Calculated properties

Formula	System	Theory	Remark	Result
substitutional Ta on the Ti site in amorphous Ti₃₈B₂₅N₃₇	averaged over sites	PBEsol on r2SCAN geometries	not checked against measurements; a learned potential made the glass; sites were chosen for an easy hop of the host's atom	binding energy to a neighbouring Ti vacancy (positive if they attract) 0.12 eV; barrier to hop into a neighbouring Ti vacancy 1.76 eV; activation energy of the vacancy hop relative to Ti's own (barrier difference less binding) 0.40 eV
substitutional P on the Ti site in amorphous Ti₄₂C₁₇N₄₁	averaged over sites	PBEsol on r2SCAN geometries	not checked against measurements; a learned potential made the glass; only 2 sites gave a value; sites were chosen for an easy hop of the host's atom	binding energy to a neighbouring Ti vacancy (positive if they attract) 0.91 eV